Simulation summary

Formula  Symmetry  System  Theory  Result
CrBi4Te7  C2/m, No. 12  biaxial ε_∥ = +1.6%, (010) plane  MS-B86bl  electronic density of states near the Fermi level (within about 0.4 eV) 0.252 states/eV per atom; electron spin polarization in an energy window around E_F 57.46 %; maximum spin magnetic moment on a single atom 3.662 μB
Mg3N2  P-3m1, No. 164  biaxial ε_∥ = -3%, (11-20) plane  PBEsol  m_h* (harmonic average over directions) 0.428 mₑ; strain energy E_s 14.04 meV atom⁻¹; average in-plane stress (tensile positive) -6.416 GPa
KBaTa2O6  Fm-3m, No. 225  -  r2SCAN  Poisson's ratio (Voigt–Reuss–Hill average) 0.257; aggregate compressional wave velocity V_P 6.740 km s⁻¹; transverse acoustic velocity v_T in polycrystalline form 3.855 km s⁻¹; Debye temperature Θ_D from the average sound velocity 538.9 K
C14H14N4O6  P-1, No. 2  at 6 GPa  r2SCAN+D3(BJ)  d_max from H to its first coordination shell 1.089 Å; volumetric strain -15.93 %